{"formula": "zinc oxide", "sg": "P6_3mc, hexagonal", "case": "substitutional P on the O site at the (10-10) IDB*, q = -1", "xc": "DFT-r2SCAN", "remark": "not checked against measurements", "E_seg at the site nearest the fault plane, negative for binding [eV]": 0.092, "E_seg at the most stable site near the fault, negative for binding [eV]": -0.038}
{"formula": "a free-standing (001) film of 2 cation layers cut from α-PbO2-type (Pbcn) GeO2", "case": "indexed on a 4.3 × 5.3 × 4.8 Å cell, bare", "xc": "one-shot HSE06 on r2SCAN+rVV10 orbitals and geometries", "remark": "not checked against measurements", "E_bulk(parent crystal) − E_bulk(rutile, P42/mnm) [meV per cation]": 115}
{"formula": "alpha-quartz silica", "case": "germanium–aluminum defect pair (Ge_Si–Al_Si), charge state -1, C1 symmetry", "xc": "PBEsol at r2SCAN's lattice", "average distance between the defect Al atom and 4 neighboring O atoms [angstrom]": 1.742}
{"formula": "threefold-coordinated Ga atom with one dangling bond and three As neighbours, near the interface between HfO2 and GaAs(110)", "case": "0.9 Å inside GaAs from its lower (110) interface with HfO2 (interface 2)", "xc": "DFT-HSE06", "remark": "one site in one model", "net spin magnetic moment in charge state 0 [μ_B]": 1, "shortest interatomic distance from the Ga atom to a bonded neighbour, As, charge state 0 [angstrom]": 2.507, "intrinsic atomic orbital charge, Ga atom, q = 0 [e]": -0.02, "peak single-atom spin from Hirshfeld population analysis, on Ga, in the 0 charge state [μ_B]": 0.43}